Simulation summary

HSE06 run on V_O + N near the interface of a-Al₂O₃ on a-InGaZnO₄, 0.6 Å into the amorphous Al2O3 from interface 1 (remark: one site in one model; the defect moves or rebonds away from this site; its depth differs with its charge) finished: nearest-neighbor distance of the N atom, to O, charge state +3 = 1.410 Å, IAO charge of the N atom, charge state +3 = -0.27 e
DD-r²SCAN run on diamond cubic Si, Zn_Si–Bi_Si center, in its lowest form at each charge finished: algebraically smallest eigenvalue of P_ij, the elastic dipole tensor, in the 0 charge state (positive if the crystal expands) = 5.7 eV, intermediate eigenvalue of the elastic dipole tensor in charge state 0 (positive for lattice expansion) = 11.7 eV, maximum eigenvalue of the elastic dipole tensor P_ij for q = 0 (positive = expansive) = 13.1 eV
r²SCAN+rVV10 run on Ti-doped m-Hf₀.₅Zr₀.₅O₂ (P21/c), 12.5 cat% Ti, clamped to the polar phase's (111) plane at +2% biaxial strain, in its own lowest orientation, one quasi-random Hf14Zr14Ti4O64 cell finished: mean Bader charge on Ti atoms = 2.35 e, mean Bader charge on Hf atoms = 2.72 e, mean Bader charge on Zr atoms = 2.68 e, mean Bader charge on O atoms = -1.33 e
optB88-vdW//rev-vdW-DF2 run on reaction Hf(CH3)(Cp)* → Hf(CH3)* + (Cp)* on Hf/N-terminated HfN(100) (remark: the same calculation in rev-vdW-DF2 missed its lab check; DFT didn't follow the whole path) finished: activation energy from the adsorbed reactant = 1.47 eV
r²SCAN+rVV10 run on Ge(100)-(2×1)-H phase with all dimers doubly occupied as H–Ge–Ge–H, band of the Hf-N stretch of N bonded to two C and Hf (mixed with the N-C stretch of CH2 bonded to C and N; the lower in wavenumber of 2 such; one mode per cell) at the reacting site after the step Ge-H* + Hf(NEtMe)4 → Ge-Hf(NEtMe)3* + HNEtMe, 1.3 nm² cell (remark: the product may have lower forms) finished: mean internuclear distance r of the bonds taking part in the stretch = 2.006 Å, Cartesian harmonic force constant k coupling the two atoms along their bond = 19.7 eV/Å², contrib. of named motion to band = 41 %
RPBE run on S diffusion along the (10-13)[1-210] symmetric tilt grain boundary in hcp Ru (remark: the same calculation in r2SCAN missed its lab check) finished: E(substitutional S) − E(most stable S state there) = 0.00 eV, E(S_Ru + V_Ru pair) − E(most stable S state there) = 0.83 eV, energy difference between the S interstitial or interstitialcy and the most stable state of S there = 0.05 eV
harmonic transition-state theory on optB88-vdW//rev-vdW-DF2 run on the reaction Zn(C2H5)2* → Zn(C2H5)* + C2H5* on Rh(111) precovered with 15.9 Zn per nm², 1.01 nm² cell (remark: the same calculation in rev-vdW-DF2 missed its lab check on clean surfaces' barriers; may be too fast, as any rise to the separated fragments isn't counted) finished: decadic logarithm of the forward rate coefficient in s⁻¹ at 200 °C = 9.6, decadic logarithm of the forward rate coefficient in s⁻¹ at 300 °C = 10.0, decadic logarithm of the forward rate coefficient in s⁻¹ at 400 °C = 10.3, log10 of the fraction of gas-phase collisions with the surface that lead to reaction at 300 °C = -1.4
r²SCAN-D4//ωB97X-D3(BJ) run on gas-phase dissociative ionization e⁻ + ScEt2(OH) → ScEt(OH) + C2H5⁺ + 2 e⁻ (remark: not checked against measurements) finished: 0 K thermochemical limit for the reaction = 10.92 eV
r2SCAN run on amorphous In-Ga-O with In:Ga = 1:5, O atom (bonded to 3 Ga; to 4 Ga without the defect; 3.03 Å from the defect) at an O vacancy (charge +2; the missing O was bonded to 3 Ga; nearest metals Ga at 2.1 Å, Ga at 2.5 Å, Ga at 2.8 Å, Ga at 3.1 Å and Ga at 3.2 Å) (remark: such values missed their lab check; a learned potential made the glass) finished: nuclear quadrupole coupling constant C_Q of ¹⁷O = 3.86 MHz, η_Q = 0.58
ωB97M-V without VV10//ωB97X-D3(BJ) run on gaseous ZrH(vinyl)3, name: hydridotrivinylzirconium finished: permanent dipole moment = 0.16 D
DD-RSH-CAM run on cubic magnesium cadmium telluride Mg₃CdTe₄ (P4̄3m, No. 215), Co_Cd, an ordered alloy (remark: this method missed its lab check) finished: only stable charge state = 0.00 e
r2SCAN run on amorphous indium gallium zinc oxide with an atomic ratio of In:Ga:Zn = 5:1:3, O atom (neighbours Zn at 1.92 Å (which has 5 O), In at 2.12 Å (5 O), Zn at 2.13 Å (4 O), In at 2.17 Å (6 O); 2.51 Å from the defect) at interstitial H (charge -1; as H on metal; nearest metals Zn at 1.7 Å, In at 1.9 Å, In at 2.7 Å, In at 3.3 Å and Ga at 3.3 Å) (remark: not checked against measurements; a learned potential made the glass; usually not the lowest form at this charge; without the cell's charged background, about 0.2 eV higher per unit of positive charge; with the core hole its sign may differ) finished: initial-state oxygen 1s core-electron binding energy minus its mean value in the film without defects = -0.51 eV, initial-state chemical shift of the O 1s XPS binding energy from the same atom's defect-free value = -0.75 eV
r²SCAN with HSE06 band edges run on ferroelectric LiNbO3 (R3c), Gd on Nb's site (remark: the host's gap is unsure; the carriers probably lie mostly on the host's atoms; 4f levels left out) finished: ε(+2/+4) − E_v = 1.19 eV, E_c − ε(+2/+4) = 3.84 eV, ε(-2/+2) − E_v = 1.34 eV, E_c − ε(-2/+2) = 3.69 eV
ωB97X-D3(BJ) run on gas-phase oxidative addition Rh(EtCp)(CO) + CH4 → RhH(EtCp)(CH3)(CO) finished: r_C–H (broken bond, product geometry) = 2.36 Å, Mayer bond order between the formerly bonded C and H atoms in the product = 0.05, Rh-C distance in the product (new bond) = 2.08 Å, Mayer's bond order for the new rhodium-carbon bond in the reaction product = 0.96, Rh-H distance in the product (new bond) = 1.54 Å, Mayer's bond order for the new rhodium-hydrogen bond in the reaction product = 0.86
PBE0-D3(BJ)//ωB97X-D3(BJ) run on intermediate in the gas-phase exchange of ligands between WH(O)₂Cl and AlH₃ to give WH₂(O)₂ and AlH₂Cl, singlet, whose only reacting bonds are the old W-Cl and the new W-H (remark: not checked against measurements) finished: enthalpy relative to the separated reactants at 298 K = -164.4 kJ mol⁻¹
rev-vdW-DF2 run on the reaction AlFI2* → AlI2* + F* on Al-terminated D023-ZrAl3(110) (remark: this method missed its lab check) finished: activation energy from the adsorbed reactant = 0.45 eV, apparent activation energy relative to the gas-phase reactant = -2.17 eV
LDA run on SnSSe (S-Sn-Se from the bottom) on SnS₂ bilayer sliding from AbC AcB to AbC BaC stacking, sites lettered from the bottom, anions in capitals, strained to a common lattice (remark: not checked against measurements; the LDA lacks long-range dispersion) finished: interlayer adhesion energy in AbC BaC stacking = 11.51 meV Å⁻²
rev-vdW-DF2 run on dmap adsorbed on Al/Cu-terminated θ-CuAl2(101), dmap: 1-dimethylamino-2-propoxide finished: net atoms-in-molecules (AIM) charge of the adsorbate = -1.00 e, adsorption-induced work function shift Δφ for a surface area of 1.41 nm² per adsorbate = -1.14 eV, maximum harmonic vibrational wavenumber of the adsorbate = 3019 cm-1
r2SCAN run on 4H-SiC (P6₃mc, No. 186), Ti_Si–Mg_Si center, 4H polytype, charge 0, C1 symmetry, atom: the defect's Mg, with 4 C as neighbours (remark: the ground state's spin is unsure) finished: largest wavenumber from the one-atom partial Hessian (rest of the lattice frozen) = 395 cm-1, Einstein wavenumber along the intermediate principal axis (all other atoms fixed) = 338 cm-1, Einstein wavenumber along the softest principal axis (all other atoms fixed) = 312 cm-1
binary-encounter-Bethe (BEB) theory on G0W0 levels//ωB97X-D3(BJ) run on gaseous AlCpH2, name: (cyclopentadienyl)dihydridoaluminium (remark: not checked against measurements) finished: k_iz (Maxwellian, T_e = 2 eV) = 6.1e-16 m³/s, k_iz (Maxwellian, T_e = 3 eV) = 4.3e-15 m³/s, k_iz (Maxwellian, T_e = 5 eV) = 2.5e-14 m³/s, k_iz (Maxwellian, T_e = 10 eV) = 1.2e-13 m³/s
RPBE//r²SCAN+rVV10 run on Ta(110) with 4.9 Cl per nm² on its terrace, etch step *TaCl2 + *Cl → TaCl3(g) (the Ta is an adatom, and takes Cl from the terrace), 1.23 nm² cell (remark: not checked against measurements; a higher saddle may lie on the way; the product is barely a minimum) finished: reverse activation energy from the adsorbed products = 0.04 eV
HSE06 run on interstitial H near the interfaces of ZrO₂ on an interfacial SiO₂ layer on Si(001), 2.7 Å into the amorphous SiO2 from interface 3, the second interface of SiO2 with ZrO2, bonded to 1 O at charge +1, bonded to 1 Si at charge -1 (remark: one site in one model) finished: total spin magnetisation in charge state +1 = 0.00 μB, nearest-neighbor distance of the H atom, to O, charge state +1 = 0.975 Å, IAO charge of the H atom, charge state +1 = 0.40 e
RPBE on r²SCAN geometries run on Re substituting for Ru in amorphous Ru₇₂B₂₈, mean over sites (remark: the same calculation in r2SCAN missed its lab check; a learned potential made the glass; sites were chosen for an easy hop of the host's atom) finished: vacancy-mechanism activation energy referenced to Ru self-diffusion, ΔE_m − E_b with E_b positive for attraction = 0.24 eV
PBEsol run on a CuInP2S6-type monolayer of CuBiP2S6 at the transition state of uniform polarization reversal, the polar form is taken with its dipole pointing up, doped by two symmetric gates, carriers at 300 K, atoms held fixed (remark: not checked against measurements) finished: electronic free energy relative to its polar form with 10×10¹³ holes per cm² = 63.48 meV per 10-atom cell, electronic free energy relative to its polar form with 3×10¹³ holes per cm² = 123.35 meV per 10-atom cell, electronic free energy relative to its polar form with 1×10¹³ holes per cm² = 148.47 meV per 10-atom cell, electronic free energy relative to its polar form with no carriers = 162.61 meV per 10-atom cell, electronic free energy relative to its polar form with 1×10¹³ electrons per cm² = 155.21 meV per 10-atom cell, electronic free energy relative to its polar form with 3×10¹³ electrons per cm² = 141.03 meV per 10-atom cell